DFT results

am-InGaZnO4, O atom (of a hydroxyl; neighbours Zn at 1.93 Å (which has 4 O), In at 2.13 Å (6 O), Zn at 2.17 Å (5 O); H at 0.979 Å; 0.98 Å from the defect) at interstitial H (charge +1; as a hydroxyl; nearest metals Zn at 2.2 Å, Zn at 2.4 Å, In at 2.5 Å, Ga at 2.7 Å and Ga at 2.8 Å) by LAK on r2SCAN geometries (remark: such values missed their lab check; a learned potential made the glass) -> ¹⁷O NMR quadrupolar coupling parameter C_Q -5.03 MHz, asymmetry parameter of the nuclear quadrupole interaction 0.49